DFT results

bilayer of ZrSSe (Se-Zr-S from the bottom) on ZrSSe (S-Zr-Se from the bottom) in AbC AcB stacking, sites lettered from the bottom, anions in capitals by rev-vdW-DF2 (remark: not checked against measurements; sensitive to the choice of valence shells) -> interlayer spacing between the facing atomic planes 3.068 Å
bilayer MoSSe with the S–S interface (Se–Mo–S/S–Mo–Se) and AbA BcB stacking, at +4% biaxial strain, sites lettered from the bottom, anions in capitals by rev-vdW-DF2 (remark: not checked against measurements; sensitive to the choice of valence shells) -> interlayer spacing between the facing atomic planes 2.918 Å
bilayer of GaSe-type GaInSe2 (Se-Ga-In-Se from the bottom) on SnSe2 in AbC AccA stacking, sites lettered from the bottom, anions in capitals, strained to a common lattice by rev-vdW-DF2 (remark: not checked against measurements; sensitive to the choice of valence shells) -> interlayer spacing between the facing atomic planes 3.083 Å
a bilayer of ZrSSe (Se-Zr-S from the bottom) on SnSe2 in AbC AbC stacking, sites lettered from the bottom, anions in capitals, strained to a common lattice by optB86b-vdW (remark: not checked against measurements; sensitive to the choice of valence shells) -> interlayer spacing between the facing atomic planes 2.982 Å
bilayer of H-MoSeTe (Te-Mo-Se from the bottom) on H-MoSeTe (Se-Mo-Te from the bottom) in AbA BcB stacking, sites lettered from the bottom, anions in capitals by optB86b-vdW (remark: not checked against measurements; sensitive to the choice of valence shells) -> interlayer spacing between the facing atomic planes 3.551 Å
bilayer of H-WSTe (Te-W-S from the bottom) on H-WSTe (S-W-Te from the bottom) in AbA BcB stacking, sites lettered from the bottom, anions in capitals by optB86b-vdW (remark: not checked against measurements; sensitive to the choice of valence shells) -> interlayer spacing between the facing atomic planes 3.612 Å